First-principles data

Task: estimate the r2SCAN+D3(BJ) result for a 2D sheet of RuCuBr6 (space group C2/m) (1-layer-thick film).
Answer: formation energy per atom -0.49 eV atom⁻¹

Task: estimate the r²SCAN result for the (001) surface of Ti2TaGe6 (space group C222) (20.2 Å film).
Answer: electronic density of states near the Fermi level (within about 0.2 eV) 0.501 states/eV per atom

Q: What does WC give for AlGaInP3 (010) (space group Cc) (slab thickness = 5.9 Å)?
A: The conduction band minimum below the vacuum level is 4.51 eV.

Q: What does r2SCAN+D3(BJ) give for a neutral vacancy on the N sublattice (V_{N}) (3-fold site) in WMg2SrN4 (space group Pmn21) (32-atom simulation cell, with respect to the elemental phases) (remark: doubtful: a label or description may not fit the structure that was computed)?
A: The formation energy is 4.08 eV.